DFT results

hydroxyl-covered monoclinic ZrO₂(1̄11) with a bridging OH density of 4.5 × 10¹⁴ cm⁻², C atom (in C4H12NSi; bonded to 2 H, N and C; one of 2 alike) of the adsorbed product of the step O-H* + SiH2(NEt2)2 → O-SiH2(NEt2)* + HNEt2, adsorption density 0.75 nm⁻² by r²SCAN ΔSCF on r²SCAN+rVV10 geometries (remark: not checked against measurements; the product may have lower forms) → core-level C 1s binding-energy shift (relative to C bonded to 2 H, N and C in gaseous SiH2(NEt2)2) -0.49 eV, initial-state part of the C 1s shift (relative to C bonded to 2 H, N and C in gaseous SiH2(NEt2)2) 0.52 eV, final-state (screening) part of the C 1s shift (relative to C bonded to 2 H, N and C in gaseous SiH2(NEt2)2) -1.01 eV